Simulation summary

According to r²SCAN+rVV10, the band of the O-H stretch of weakly hydrogen-bonded OH bonded to two Zn (one mode per cell) at the reacting site before the step O-H* + O-SiH3* → (O)2SiH2* + H2 (earlier: SiH3(NiPr2) binds at O-H and loses NiPr2 as HNiPr2) on a-InGaZnO4 (6.9 OH/nm²) (cell area 1.2 nm²) (remark: one small patch, and a learned potential made the glass) has a mean length of the stretching bonds of 0.969 Å, a Cartesian force constant between the bond's two atoms (along the bond) of 46.9 eV/Å² and a hydrogen-bond length from H to O of 2.32 Å.

At the rev-vdW-DF2 level, the band of the C-C stretch of CH bonded to two C and Ru (mixed with the bend of CH bonded to two C and Ru; the higher in wavenumber of 2 such; 2 modes per cell) at the reacting site after the step N-H* + RuCp2 → N-Ru(C5H5)* + CpH on β-Si3N4(0001) with 6.0 NH2/nm² and 6.0 NH/nm² (cell area 1.5 nm²) (remark: the product may have lower forms) shows a mean length of the stretching bonds of 1.441 Å.

According to rev-vdW-DF2, the band of the symmetric N-C stretch of CH3 bonded to N (one mode per cell) at the reacting site after the step SiMe3(NMe2) → SiMe3* + NMe2* on clean (111) surface of gold (cell area 1.2 nm²) (remark: the real surface's full reconstruction is left out; the product may have lower forms) has a mean length of the stretching bonds of 1.464 Å.

According to r²SCAN+rVV10, the band of the W-O stretch of O bonded to Hf and three W (the 3rd highest in wavenumber of 3 such; one mode per cell) at the reacting site after the step HfCl4 → HfCl3* + Cl* on W(110), with half a layer of O in threefold hollows (2×1) (1.1 nm² cell) (remark: the product may have lower forms) has a mean length of the stretching bonds of 2.264 Å, a Cartesian force constant between the bond's two atoms (along the bond) of 1.8 eV/Å² and a share of the named motion in the band of 76 %.

At the rev-vdW-DF2 level, the band of the symmetric C-H stretch of CH3 bonded to O (3 modes per cell) at the reacting site before the step O-H* + O-Hf(OMe)3* → (O)2Hf(OMe)2* + MeOH (earlier: Hf(OMe)4 monomer binds at O-H and loses OMe as MeOH) on a-SiO2 (4.1 OH/nm²) (cell area 1.5 nm²) (remark: one small patch, and a learned potential made the glass) shows a mean length of the stretching bonds of 1.104 Å.

At the GGA-PBEsol level, the band of the antisymmetric C-H stretch of CH3 bonded to N (2 modes per cell) at the reacting site before the step SiMe3* → SiMe2* + Me* (earlier: SiMe3(NMe2) dissociates at its bond to NMe2) on clean (111) surface of iridium (cell area 1.0 nm²) shows a mean length of the stretching bonds of 1.106 Å.

According to r²SCAN+rVV10, the band of the antisymmetric C-H stretch of CH3 bonded to C (the higher in wavenumber of 2 such; one mode per cell) at the reacting site after the step ZnEt2 → ZnEt* + Et* on Ru(0001), with a quarter layer of O in hcp hollows (2×2) (cell area 1.0 nm²) (remark: the product may have lower forms) has a mean length of the stretching bonds of 1.091 Å and a Cartesian force constant between the bond's two atoms (along the bond) of 30.5 eV/Å².

At the rev-vdW-DF2 level, the band of the Hf-O stretch of OH bonded to two Hf (the lower in wavenumber of 2 such; one mode per cell) at the reacting site after the step O-H* + HfBr4 → O-HfBr3* + HBr on hydroxylated monoclinic HfO2(-111) with terminal and bridging OH densities of 2.3 and 2.3 nm⁻² respectively (cell area 1.3 nm²) (remark: the product may have lower forms) shows a mean length of the stretching bonds of 2.156 Å.